Simulation summary

| Crystal | Symmetry | Case | Method | Remark | Result |
|---|---|---|---|---|---|
| Mg<sub>2</sub>AgGaTe<sub>3</sub>Se | No. 8 | Cm configuration, 50% heteroatomic pairs | AM05 | doubtful: it includes the strain energy of another functional's geometry | E<sub>rel</sub> (reference: Cm ordering, 67% unlike pairs) 14.95 meV per atom |
| AuSbS<sub>2</sub> | No. 62 | at a pressure of 3 GPa | M08-HX | - | theoretical energy gap 3.85 eV |